Calculated properties

Hf3Rh2Zr (No. 99), vanadium replacing Hf (next to 5 Hf, 4 Rh and 4 Zr), 1-in-12 replacement | MACE-MPA-0 (machine-learned potential) | substitution energy: 1.16 eV
Ir2NbTiY (No. 119), Pt replacing Ir (Pt_Ir), 1-in-10 replacement | BEEF-vdW (remark: doubtful: it includes the strain energy of another functional's geometry) | substitution energy: 0.02 eV